Calculated properties

| Crystal | Functional | Al-Br bond length in the transition state (breaking bond) [Å] | Transition-state imaginary-mode wavenumber with immobile slab atoms, sign dropped [cm^-1] | Q_ads^TS (Bader, net) [e] | Zero-point energy contribution to the forward activation barrier [eV] |
|---|---|---|---|---|---|
| AlBrI* -> AlI* + Br* on γ-TiAl(110) with Al termination | rev-vdW-DF2 | 3.30 | 41 | -1.03 | -0.01 |
| bromine abstraction from adsorbed Al(N(CH₃)₂)3Br by the aluminum/scandium-terminated (111) face of Al₃Sc to leave Al(N(CH₃)₂)3 and Br on the surface | rev-vdW-DF2 | 2.83 | 55 | -1.02 | -0.07 |
| dissociation of adsorbed AlBrI into AlI* and Br* on Al-terminated Al₃Ti(110) | rev-vdW-DF2 | 3.20 | 48 | -0.92 | -0.01 |